AuCu5 (Cm) by DFT-r2SCAN => shear modulus 44.3 GPa, Young's modulus 121 GPa, transverse contraction ratio 0.37, calculated density 11.3 g/cm^3, bulk modulus 157 GPa, universal anisotropy index A^U 1.1
GaSc4GeC2 (P-6m2) by DFT-r2SCAN => shear modulus 69.8 GPa, Young's modulus 170 GPa, transverse contraction ratio 0.22, calculated density 4.24 g/cm^3, bulk modulus 101 GPa, universal anisotropy index A^U 0.15
Ga6RhCa2 (C2/m) by DFT-r2SCAN => shear modulus 40.4 GPa, Young's modulus 103 GPa, transverse contraction ratio 0.28, calculated density 5.93 g/cm^3, bulk modulus 77.1 GPa, universal anisotropy index A^U 0.93
AlFeMn2 (Imm2) by DFT-r2SCAN => shear modulus 77.4 GPa, Young's modulus 186 GPa, transverse contraction ratio 0.20, calculated density 6.18 g/cm^3, bulk modulus 104 GPa, universal anisotropy index A^U 2.0